At the r²SCAN level, Br trapped at a vacancy of Ni in Ni2Al3 [P-3m1, #164] (Br coordinated by 7 Al) shows a nearest Br–Al separation of 2.24 Å and a Br offset from the closest perfect-lattice Ni position (a vacancy) of 0.61 Å.
At the r²SCAN level, migration of the Br interstitial in rhodium aluminide (RhAl) [Pm-3m, #221] (rate-limiting transition state for 3D diffusion, Br with 4 Al and 2 Rh neighbors) shows a nearest Br–Al separation of 2.17 Å, a nearest Br–Rh separation of 2.23 Å, a separation of the bromine atom from the closest ideal Br-neighboring aluminum lattice site of 1.54 Å and a jump length of Br of 1.52 Å.